Calculated properties

formula, system, functional, remark, "ΔE_seg(Ce) relative to the middle of the film, < 0 if favorable [eV per Ce]"
freestanding (001)-oriented monoclinic HfO2 (P21/c) thin film with a thickness of 6 cation layers, "2×1 cell with bare faces: 1 Ce substituted for Hf, 53 Å² cell, dopant layer = 2nd cation layer from the surface", LDA on r2SCAN+rVV10 geometries, the same calculation in r2SCAN+rVV10 missed its lab check, -0.132